First-principles data

| Compound | Symmetry | System | Functional | Nearest-neighbor Cu-N distance (charge state +4) [Å] | Cu dopant offset from the lattice site at q = +4 [Å] | Nearest-neighbor Cu-N distance (charge state +2) [Å] | Cu dopant offset from the lattice site at q = +2 [Å] | Nearest-neighbor Cu-N distance (charge state 0) [Å] | Cu dopant offset from the lattice site at q = 0 [Å] |
|---|---|---|---|---|---|---|---|---|---|
| YAl3N4 | #8 | substitutional Cu impurity at the Y site, alloy with ordered site occupancies | DD-RSH-CAM | 1.86 | 1.08 | 1.88 | 0.58 | 1.98 | 0.18 |